Calculated properties

Compound  Symmetry  System  Functional  Remark  Result
tungsten dioxydifluoride  Pmc2₁, #26  (100) biaxial strain, ε = -2%  HSE06@PBE  -  calculated E_gap 3.3 eV
Bi2InGaO6  P-6m2  on the lattice of Y2InGaO6  PBE  -  mean NN distance 2.058 Å; average nearest-neighbor distance at the 6-coordinate Bi site 2.339 Å
SnGeSi₂O₈  Cmmm, #65  10 GPa  PBEsol  -  orientationally averaged effective hole mass (harmonic average) 1.280 m₀
Li₃CuB₄C₄  P2/m, #10  under uniaxial strain of +3% in the [001] direction  PBE  -  mean atomic volume 8 Å3/atom
silicon(IV) oxide  P6₂22, #180  (0001) biaxial strain, ε = +0.5%  PET-OMat-S (machine-learned potential)  -  ΔE vs. the undeformed cell 0.321 meV atom⁻¹; average in-plane stress (σxx + σyy)/2 (tensile > 0) 0.737 GPa
Zn₅S₃Se₂  R3m, #160  under uniaxial strain of +2% in the [1-100] direction  PBE  -  calculated minimum direct band gap 1.257 eV
SnSi₅Ge₆  C2, #5  under uniaxial strain of +1% in the [010] direction  SevenNet-l3i5 (machine-learned potential)  -  mean atomic volume 23 Å3/atom
WMo₂ReS₈  P-6m2, #187  (0001) biaxial strain, ε = +2.4%  PBE+D3(BJ)  -  lattice constant a 3.222 Å; c-axis lattice parameter 23.78 Å; mass density 6.357 g/cm3; mean NN distance 2.410 Å; shortest Mo–X distance (X in the first shell) 2.416 Å; largest Mo–ligand distance in the first coordination shell 2.416 Å
perovskite rubidium cobalt trifluoride  -  -  PBE  -  magnetic moment 0.0 μB per atom
ZrSSe  P2₁/m, #11  -  PBE+D3(BJ)  -  mean atomic volume 23 Å3/atom
Ge₇Si  P3m1, #156  +3% (0001) biaxial strain, out-of-plane dimension fixed  Tersoff (force field)  -  ΔE vs. the undeformed cell 23.48 meV atom⁻¹; average in-plane stress (σxx + σyy)/2 (tensile > 0) 5.261 GPa
HfCo₂  Fd-3m, #227  -  AM05  -  calculated E_gap 0.0 eV
MnFe₂  P-3m1, #164  (10-10) biaxial strain, ε = -1.5%  revTPSS  -  magnetic moment 1.8 μB per atom
Au4Si3  R-3m  -  PBE+D3(BJ)  -  mean atomic volume 17 Å3/atom
SnGe  Pmma, #51  shear strain of +2.25% between the [100] and [010] directions  r2SCAN  doubtful  DOS near EF (about ±0.2 eV) 0.061 states/eV per atom
Pt2Mo-type VNi2  Immm  +2% uniaxial strain along [100], other dimensions held  r2SCAN  -  DOS near EF (about ±0.2 eV) 0.873 states/eV per atom; Fermi-surface average of vF 3.387 10⁵ m/s; ΔE vs. the undeformed cell 4.816 meV atom⁻¹; uniaxial stress (tension positive) 6.514 GPa